Simulation summary

Crystal; Symmetry; Theory; Bulk modulus [GPa]
Sc3CuGa5; P-62m; DFT-PBEsol; 97
TiNbPd2; P4/mmm; hybrid DFT (HSE06); 188
ordered Ga1.5Al0.5NP; Cmm2; DFT-PBEsol; 120
NbRu5Si4; P4/mmm; hybrid DFT (HSE06); 285
ordered InAs0.4Sb0.6; Imm2; PET-OMat-S (machine-learned potential); 40
LaZnSi; Pmmm; PET-MAD-S 1.6 (machine-learned potential); 64
NaHSe; P21/m; PET-OMAD-S (machine-learned potential); 20
Cu2TlAlSe3S; P1; DFT-PBEsol; 66
Mo2TiTe6; C2/m; rVV10; 39
ordered SrMgAg2Al1.5In0.5; Cm; DFT-PBEsol; 55
Pt3Cu2; P-3m1; SevenNet-l3i5 (machine-learned potential); 191
Zr3CuAu5Al3; Imm2; PET-OMat-S (machine-learned potential); 128
BaZnAg2Ga; I4mm; DFT-PBEsol; 56
HfTaNbC3; P-3m1; DFT-PBEsol; 304
Ga6NP4As; P3m1; DFT-PBEsol; 87
TiHfCN; I-4m2; MACE-MPA-0 (machine-learned potential); 272
ScPt2Cu; I4/mmm; DFT-PBEsol; 189
SrLaAg2Ge2; P-3m1; SevenNet-0 (machine-learned potential); 45
TaWGeSi3; P4mm; DFT-PBEsol; 202
Ru2CuAg; Pmmm; DFT-PBEsol; 205
Zr3Si5; P-62m; MACE-MPA-0 (machine-learned potential); 147
Hf2Si2TeSe; P4mm; DFT-PBEsol; 82
SnGeSb2S5; R3m; rVV10; 37
Ga3Al2N4P; Cm; PET-OMat-S (machine-learned potential); 143
CoNiPd; Imm2; MACE-MPA-0 (machine-learned potential); 181
Ta10CoRh; I4/mmm; DFT-PBEsol; 220
TlSiS3; P-31m; PET-OMat-S+D3(BJ) (machine-learned potential); 25
Hg7Sn; Fm-3m; hybrid DFT (HSE06); 28
La2LiCuZn4; Amm2; DFT-PBEsol; 62
NiGaF6; R-3; CHGNet 0.3.0 (machine-learned potential); 41
MgScCoNi3; R3m; PET-OMat-S (machine-learned potential); 130
ordered Mg0.2Zn0.8Se0.8Te0.2; Imm2; PET-MAD-S 1.6 (machine-learned potential); 54